CdS (P42/mnm), (110) surface, 17.5 Å film
functional: r²SCAN+SOC
remark: doubtful
work function: 4.83 eV
measured: CdS (P63mc): work function 5.01 eV

(100) NiRuCaSi2 surface (I-4m2), 5.9 Å thin film
functional: BLYP
work function: 3.47 eV

(100) Cu2CaAs2 surface (P4/nmm), 8.2 Å thin film
functional: HSEsol
work function: 4.46 eV

(001) ZnLa2Ca surface (Immm), 6.1 Å thin film
functional: r²SCAN+SOC
work function: 2.68 eV